HSE06 ΔSCF run on SiO2/4H-SiC stack with (0001) and (000-1) interfaces (model 4), C atom (bonded to 1 C at 1.65 Å and 3 Si at 1.89 to 1.94 Å; 1.1 Å from the defect's centre; 1.3 Å into the 4H-SiC from the interface at the Si face (0001) of 4H-SiC) at a regular C-C bond with added H (charge +1; 0.2 Å into the 4H-SiC from the interface at the Si face (0001) of 4H-SiC) in a stack (remark: atoms' shifts narrowly missed their lab check; one small model of the interface; the passivant doesn't stay bonded at the defect) finished: ΔBE (C 1s, same atom, with defect minus without) = 0.65 eV
RPBE run on single Cu adatom on the Cu_0.75Ni_0.25 surface alloy on Cu(111) (alloyed in the top layer only) (remark: not checked against measurements; the added element's arrangement is assumed) finished: ΔE_hop, easy direction = 0.182 eV
harmonic transition-state theory on rev-vdW-DF2 run on surface reaction SiF2N(CH3)2* → SiFN(CH3)2* + F* on the Si-terminated MnP-type RhSi(011) surface (axes b < a < c) (remark: this method missed its lab check on barriers) finished: log10 of the forward rate constant in s⁻¹ at 200 °C = 6.3, log10 of the forward rate constant in s⁻¹ at 300 °C = 7.4, log10 of the forward rate constant in s⁻¹ at 400 °C = 8.2, log10 of the reverse rate coefficient in s⁻¹ per surface site at 300 °C, for unit coverages of the reacting species = 6.4
r²SCAN run on ordered Hf0.5Zr0.5O2 (space group Pc, #7), hydrogen–gallium complex (H_i–Ga_Hf), polar orthorhombic phase, Hf and Zr in alternate (001) planes, charge -2 (remark: such values missed their lab check, which had only other elements; the frozen core may make Hf's shifts 10 to 20% too large) finished: initial-state ΔBE(Hf 4f) vs. defect-free crystal (single atom at r = 2.6 Å from defect center) = -0.28 eV, initial-state ΔBE(Hf 4f) vs. defect-free crystal (single atom at r = 3.7 Å from defect center) = -0.20 eV, initial-state ΔBE(Hf 4f) vs. defect-free crystal (single atom at r = 4.5 Å from defect center) = -0.52 eV